Calculated properties

formula  space group  method  cell volume per atom [Å³/atom]
As3 B1 In3 Sb1  Pmm2  r2SCAN  26
Al3 S2 Se2  C2/m  SG4  18
Ag1 B2 Li1 Se4  I-4  HSE06  18
Ge1 Si1  C2/c  LDA  21